First-principles data

B on Si's site with added H near the interface of pseudomorphic Si0.75Ge0.25 on Si(001), 7.5 Å into the Si from interface 1 / r2SCAN (remark: one site in one model; the passivant doesn't stay bonded at the defect; not checked against measurements) / energy gain on capture of a free H atom (positive if bound) without change of the charge state -1: 0.47 eV
Si on Ga's site with added H near the interface of Si3N4 on the polar faces of GaN, 0.8 Å into the GaN from interface 1, the Ga face, (0001), of GaN against Si3N4 / HISS (remark: one site in one model; not checked against measurements) / energy gain on capture of a free H atom (positive if bound) without change of the charge state +1: 0.80 eV / energy gain on capture of a free H atom (positive if bound) without change of the charge state 0: 3.00 eV / Eb vs. free H atom (EF = Ec of GaN, > 0 if bound): 2.94 eV
V_O + H near the Al2O3/GaN(0001) interface, 1.1 Å into the amorphous Al2O3 from interface 2, the N face, (000-1), of GaN against Al2O3 / r2SCAN (remark: one site in one model; the defect moves or rebonds away from this site; the passivant doesn't stay bonded at the defect; includes a wider rearrangement of the stack; its depth differs with its charge; not checked against measurements) / energy gain on capture of a free H atom (positive if bound) without change of the charge state 0: 1.64 eV
C on Ga's site with added H near the interface of Al2O3 on cation-terminated In0.5Ga0.5As(001), 2.9 Å into the In0.5Ga0.5As from interface 1, the upper cation-terminated (001) face of In0.5Ga0.5As against Al2O3 / HISS (remark: one site in one model; includes a wider rearrangement of the stack; the defect moves or rebonds away from this site; not checked against measurements) / energy gain on capture of a free H atom (positive if bound) without change of the charge state 0: 4.00 eV / energy gain on capture of a free H atom (positive if bound) without change of the charge state -1: 2.95 eV / binding energy relative to an isolated H atom (positive if bound) with the Fermi level at the valence band maximum of In0.5Ga0.5As: 3.61 eV / H binding energy Eb (free-atom reference, positive if bound, EF at In0.5Ga0.5As midgap): 3.56 eV / Eb vs. free H atom (EF = Ec of In0.5Ga0.5As, > 0 if bound): 3.98 eV
V_Si-H complex near the interface of SiO2 on polar 4H-SiC faces, 0.7 Å into the 4H-SiC from interface 1, the Si face, (0001), of 4H-SiC against SiO2 / HSE06 (remark: one site in one model; includes a wider rearrangement of the stack; its rebonding leaves an atom further out short of a bond; a broken-symmetry spin state; not checked against measurements) / energy gain on capture of a free H atom (positive if bound) without change of the charge state -1: 4.14 eV
N substituting for O together with added H near the amorphous SiO2/amorphous InGaZnO4 interface (structural model 2), 3.5 Å into the amorphous InGaZnO4 from interface 2 / r2SCAN (remark: one site in one model; not checked against measurements) / energy gain on capture of a free H atom (positive if bound) without change of the charge state 0: 4.49 eV / binding energy with respect to atomic H (positive = exothermic binding) at EF = EV + Eg/2 of amorphous InGaZnO4: 4.41 eV / binding energy with respect to atomic H (positive = exothermic binding) at EF = EC of amorphous InGaZnO4: 3.66 eV
C on Ga's site with added H near the interface of SiO2 on the polar faces of GaN, 3.7 Å into the GaN from interface 1, the Ga face, (0001), of GaN against SiO2 / HSE06 (remark: one site in one model; not checked against measurements) / energy gain on capture of a free H atom (positive if bound) without change of the charge state 0: 3.76 eV / Eb vs. free H atom (EF = Ec of GaN, > 0 if bound): 3.70 eV
Sn substituting for Ga, with H added, near the a-HfO2/a-InGaZnO4 interface, 1.2 Å into the amorphous InGaZnO4 from interface 1 / HSE06 (remark: one site in one model; includes a wider rearrangement of the stack; not checked against measurements) / energy gain on capture of a free H atom (positive if bound) without change of the charge state 0: 3.93 eV
N on O's site with added H near the interface of amorphous Al2O3 on amorphous InGaZnO4, 6.6 Å into the amorphous InGaZnO4 from interface 2 / HISS (remark: one site in one model; includes a wider rearrangement of the stack; an unsure charge correction; the passivant doesn't stay bonded at the defect; its depth differs with its charge; not checked against measurements) / binding energy Eb referenced to an isolated H atom, positive for a bound state, for the Fermi level at the valence band maximum of amorphous InGaZnO4: 5.80 eV / binding energy with respect to atomic H (positive = exothermic binding) at EF = EV + Eg/2 of amorphous InGaZnO4: 4.03 eV